Simulation summary

unmodified tungsten (110), ordered monolayer of the alkyne C20H38 (R-C≡CH → RCC* + ½ H2, R = octadecyl), 3.54 molecules/nm², 1 per cell
functional: rev-vdW-DF2
number of gauche defects in the chains: 0 per cell
mean number of surface anchoring bonds: 6 per molecule
mean C_ads–W_surf bond length: 2.22 Å

unmodified copper (100), ordered monolayer of the phosphonic acid C8H19O3P (R-PO(OH)2 → RPO3* + H2, R = octyl), 3.94 molecules/nm², 1 per cell
functional: rev-vdW-DF2
number of gauche defects in the chains: 0 per cell
mean number of surface anchoring bonds: 4 per molecule
mean O_ads–Cu_surf bond length: 1.96 Å

clean monoclinic HfO2(001), ordered monolayer of the carboxylic acid C13H26O2 (R-COOH → RCOO* + H*, R = dodecyl, H* on a surface anion), 3.79 molecules/nm², 1 per cell
functional: rev-vdW-DF2
remark: includes a rearrangement of the surface
number of gauche defects in the chains: 0 per cell
mean number of surface anchoring bonds: 3 per molecule
mean O_ads–Hf_surf bond length: 2.34 Å

clean alpha-Al2O3 (0001), ordered monolayer of the alcohol C10H5F17O (R-OH → RO* + H*, R = 1H,1H,2H,2H-perfluorodecyl, H* on a surface anion), 3.41 molecules/nm², 2 per cell
functional: rev-vdW-DF2
number of gauche defects in the chains: 1 per cell
mean number of surface anchoring bonds: 1.5 per molecule
mean O_ads–Al_surf bond length: 1.73 Å
molecule–substrate bond length d(F–Al): 2.05 Å